Q: What does r2SCAN+rVV10 give for BaI8Sn3 [R-3m, #166]?
A: The theoretical density is 4.85 g cm⁻³, the E_hull (compound itself excluded from the hull) is 49 meV/atom and the crystal binding energy relative to isolated atoms is 2.89 eV atom⁻¹.

Task: estimate the r²SCAN result for Ga3LaRh [Cmcm, #63].
Answer: theoretical density 7.70 g cm⁻³, E_hull (compound itself excluded from the hull) -19 meV/atom, crystal binding energy relative to isolated atoms 4.40 eV atom⁻¹ and DOS at EF 0.32 per eV per atom